First-principles data

Compound & Symmetry & System & Method & Remark & Lowest charge state that is stable [e] \\
\hline
2H-MoTe2 & P63/mmc & Gd on Mo's site & r2SCAN+rVV10 with HSE06 band edges & a charge may not be stable; this method missed its lab check & -3 \\
InAlP2 & P-4m2 & Bi on Al's site & DD-RSH-CAM & a charge may not be stable & -1 \\
InAl3P4 & P-43m & interstitial Ta, ordered alloy & DD-RSH-CAM & a lower state may be missing; this method missed its lab check & -1 \\